DFT results

## bare W(110), surface W atom (bonded to 10 W, and to N of the adsorbate; 0.1 Å above the adsorbate-free surface's top heavy atom) beside intact adsorbed aniline, coverage 0.88 per nm²
PBEsol ΔSCF on r2SCAN+rVV10 geometries results
remark: its lab check passed, but had no case like this
core-level W 4f7/2 binding energy (from the Fermi level, calibrated to one measured line): 31.34 eV
core-level W 4f7/2 binding-energy shift (relative to the substrate's own line): -0.05 eV

## W/a-HfO2/W junction with (110)-oriented electrodes, W atom (bonded to 10 W at 2.61 to 3.24 Å and 2 Hf at 3.18 to 3.32 Å; in the electrode's outer plane) in a stack
PBEsol ΔSCF on r2SCAN geometries results
remark: atoms' shifts narrowly missed their lab check; one small model of the interface; the stack has a lower, rebuilt form
core-level W 4f7/2 binding energy (from the Fermi level, calibrated to one measured line): 30.73 eV
core-level W 4f binding-energy shift (relative to the mean line inside the electrode): -0.41 eV
initial-state part of the W 4f shift (relative to the mean line inside the electrode): -0.29 eV
final-state (screening) part of the W 4f shift (relative to the mean line inside the electrode): -0.12 eV